Computed values

## Ti-site Zn at the (113) twin boundary in the C54 phase of TiSi2, lowest-energy configuration, one solute atom per 0.72 nm² of boundary, a the shortest and c the longest lattice vector
r²SCAN results
distance between the zinc solute and its closest silicon neighbor: 2.50 Å
distance between the zinc solute and its closest titanium neighbor: 3.12 Å
atoms-in-molecules (AIM) charge of the Zn solute atom: 0.14 e
Zn solute Voronoi volume: 15.8 Å³